DFT results

compound, symmetry, theory, result
C4H6Te4, #14, mTASK, D(E) averaged from about 0.4 eV below to about 0.4 eV above EF 0.099 states/eV per atom
Pt2 Se8 Ta1 V1, #2, optB88-vdW, D(E) averaged from about 0.4 eV below to about 0.4 eV above EF 0.462 states/eV per atom; spin polarization around the Fermi energy 44.17 %; largest local spin magnetic moment μ_spin 1.719 Bohr magnetons